## (100) Ni2CaP2 surface (I4/mmm), 7.7 Å thick layer
GGA-PBE results
density of states within about 0.2 eV of the Fermi energy: 0.502 states/eV per atom

## (11-20) Li2F surface (P-3m1), 7.2 Å thick layer
GGA-PBEsol results
density of states within about 0.2 eV of the Fermi energy: 0.197 states/eV per atom

## (110) BiPtHf surface (I4mm), 7.2 Å thick layer
r²SCAN results
density of states within about 0.2 eV of the Fermi energy: 0.670 states/eV per atom

## (101) TiSb2 surface (I4/mcm), 10.8 Å thick layer
r2SCAN+SOC results
density of states within about 0.2 eV of the Fermi energy: 0.529 states/eV per atom

## SrMgScCd, (110) film, about 8 Å thick
GGA-PBE results
density of states within about 0.2 eV of the Fermi energy: 1.207 states/eV per atom

## GeSb2Te4 (R-3m)
PBE+rVV10L results
remark: doubtful
density of states within about 0.2 eV of the Fermi energy: 0.322 states/eV per atom

## (100) NiCo2Si6 surface (I4/mmm), 5.6 Å thick layer
GGA-PBEsol results
density of states within about 0.2 eV of the Fermi energy: 0.470 states/eV per atom

## HfSeTe (P3m1), two-dimensional (2D) nanosheet, 2 ML
LDA results
density of states within about 0.2 eV of the Fermi energy: 0.269 states/eV per atom

## ZrB2, (11-20) film, about 8 Å thick, with Sc for the outermost Zr
GGA-PBEsol results
density of states within about 0.2 eV of the Fermi energy: 0.395 states/eV per atom

## In2GaNSb2 (I-4m2), (100) surface, 8.2 Å film
GGA-PBEsol results
density of states within about 0.2 eV of the Fermi energy: 0.177 states/eV per atom

## (10-10) SnGe surface (P63/mmc), 13.3 Å thick layer
PBE+D3 results
remark: doubtful
density of states within about 0.2 eV of the Fermi energy: 0.450 states/eV per atom

## Al4RuMo (Cmmm)
GGA-PBE results
density of states within about 0.2 eV of the Fermi energy: 0.924 states/eV per atom
G_Hill: 40.78 GPa
polycrystalline Young's modulus (Hill): 112.1 GPa
Poisson's ratio νH in the Hill approximation: 0.375
longitudinal sound velocity vl (polycrystalline): 5.964 km/s
transverse elastic wave velocity in the polycrystal: 2.670 km/s